Computed values

PBEsol run on Pb4SnS3Se2 [#139], under 1 GPa finished: average volume per atom = 26.0 A^3/atom
r2SCAN run on C11b Cr2Al [I4/mmm], +1% uniaxial strain along [100] finished: average volume per atom = 12.4 A^3/atom
r2SCAN run on intermetallic Ta2Ti2WRu3 [#99] finished: average volume per atom = 15.4 A^3/atom
LDA run on In5NP2As2 [R3m] finished: average volume per atom = 23.9 A^3/atom